| formula | space group | case | theory | result |
|---|---|---|---|---|
| NbSiSe | P4/nmm | (001)-plane biaxial strain: -0.8% | r²SCAN+D3(BJ) | lattice parameter a 3.391 angstrom; c 9.399 angstrom; ρ_calc 6.145 g/cm³; ⟨dNN⟩ 2.571 angstrom; minimum distance from Se to its nearest neighbors 2.696 angstrom; distance from selenium to the furthest atom in its first coordination sphere 2.696 angstrom |
| Ti2PtSe6 | C2/m | - | r²SCAN+D3(BJ) | lattice parameter a 15.84 angstrom; b lattice parameter 3.607 angstrom; c 7.403 angstrom; ρ_calc 6.287 g/cm³; ⟨dNN⟩ 2.523 angstrom; lattice angle β of the conventional cell 107.3 degrees |
| LaY3Ge2Mo2O16 | C2 | (010)-plane biaxial strain: -1.5% | r2SCAN | lattice parameter a 7.192 angstrom; b lattice parameter 11.30 angstrom; c 7.166 angstrom; ρ_calc 5.696 g/cm³; ⟨dNN⟩ 1.867 angstrom; minimum distance from Ge to its nearest neighbors 1.765 angstrom |
| ordered Cd0.2Zn0.8Se0.8Te0.2 | R3m | - | HSE06 | lattice parameter a 4.134 angstrom; c 51.33 angstrom; ρ_calc 5.361 g/cm³; ⟨dNN⟩ 2.510 angstrom; minimum distance from Se to its nearest neighbors 2.467 angstrom; distance from selenium to the furthest atom in its first coordination sphere 2.633 angstrom |
| MoCo | Pmma | - | r2SCAN | lattice parameter a 4.234 angstrom; b lattice parameter 2.615 angstrom; c 4.567 angstrom; ρ_calc 10.17 g/cm³; ⟨dNN⟩ 2.571 angstrom |
| CrLa2MgO6 | R-3 | (0001)-plane biaxial strain: -1.6% | r2SCAN | lattice parameter a 5.441 angstrom; c 13.44 angstrom; ρ_calc 6.505 g/cm³; ⟨dNN⟩ 2.014 angstrom; minimum distance from O to its nearest neighbors 1.902 angstrom; distance from oxygen to the furthest atom in its first coordination sphere 2.006 angstrom |
| C26H10N4 | P-1 | under 2 GPa pressure | r²SCAN+D3(BJ) | lattice parameter a 3.637 angstrom; b lattice parameter 9.092 angstrom; ρ_calc 1.642 g/cm³; ⟨dNN⟩ 1.190 angstrom; minimum distance from C to its nearest neighbors 1.080 angstrom; distance from carbon to the furthest atom in its first coordination sphere 1.444 angstrom |
| RhIrBaO6 | P312 | under 8 GPa pressure | r2SCAN | lattice parameter a 5.240 angstrom; c 5.200 angstrom; ρ_calc 7.096 g/cm³; ⟨dNN⟩ 2.002 angstrom; minimum distance from O to its nearest neighbors 1.928 angstrom; distance from oxygen to the furthest atom in its first coordination sphere 1.944 angstrom |